Simulation summary

PBE+D3(BJ) run on VW2NbS8 (space group Pmm2) (remark: doubtful: the average over energy may be far from the value at the Fermi level itself, and can even change the other way) finished: density of states within about 0.4 eV of the Fermi level = 0.437 states/eV per atom